First-principles data

the reaction MoOBr3(g) → MoOBr2(g) + Br(g) was studied in B2GP-PLYP-D3(BJ)//ωB97X-D3(BJ) (remark: not checked against measurements), where its bond dissociation energy at 0 K equals 2.97 eV. Within B2GP-PLYP-D3(BJ)//ωB97X-D3(BJ), the reaction TaOBr(g) → TaO(g) + Br(g) (remark: not checked against measurements; a ground state's spin is unsure) is found to have a bond dissociation energy at 0 K of 3.72 eV. the gas-phase dissociation VO(OMe) → VO + OCH3 was studied in B2GP-PLYP-D3(BJ)//ωB97X-D3(BJ) (remark: not checked against measurements), where its bond dissociation energy at 0 K equals 4.00 eV. the reaction MoF3(NH2)(g) → MoF2(NH2)(g) + F(g) was studied in CCSD(T)//ωB97X-D3(BJ) (remark: not checked against measurements), where its bond dissociation energy at 0 K equals 4.52 eV. Within PBE0-D3(BJ)//ωB97X-D3(BJ), the gas-phase dissociation InCpCl2 → InCl2 + Cp (remark: not checked against measurements) is found to have a bond dissociation energy at 0 K of 2.13 eV. the gas-phase dissociation iPrCpH → C8H11 (SMILES C[C](C)C1=CC=CC1) + H (parent molecule: 1-isopropylcyclopentadiene) was studied in B2GP-PLYP-D3(BJ)//ωB97X-D3(BJ) (remark: not checked against measurements; spin-contaminated), where its bond dissociation energy at 0 K equals 3.25 eV. Within B2GP-PLYP-D3(BJ)//ωB97X-D3(BJ), the gas-phase dissociation Ni(CO)2(thf) → Ni(CO)(thf) + CO (thf: tetrahydrofuran) (remark: not checked against measurements) is found to have a bond dissociation energy at 0 K of 1.55 eV. the gas-phase dissociation Mo(NMe2)3 → Mo(NMe2)2 + NMe2 was studied in ωB97M-V//ωB97X-D3(BJ) (remark: not checked against measurements), where its bond dissociation energy at 0 K equals 3.14 eV. Within ωB97M-V//ωB97X-D3(BJ), the gas-phase dissociation SiCl2(OMe2) → SiCl2 + Me2O (remark: not checked against measurements) is found to have a bond dissociation energy at 0 K of 0.66 eV. Within ωB97M-V//ωB97X-D3(BJ), the gas-phase dissociation c-C4H7F → C4H7 (SMILES [CH]1CCC1) + F (parent molecule: fluorocyclobutane) (remark: not checked against measurements) is found to have a bond dissociation energy at 0 K of 4.99 eV. Within PBE0-D3(BJ)//ωB97X-D3(BJ), the gas-phase dissociation SiMe2F(NHSiMe3) → SiMe2(NHSiMe3) + F (remark: not checked against measurements) is found to have a bond dissociation energy at 0 K of 6.68 eV. the gas-phase dissociation BH2Ph → BH2 + Ph was studied in r2SCAN-D4//ωB97X-D3(BJ) (remark: not checked against measurements), where its bond dissociation energy at 0 K equals 4.81 eV.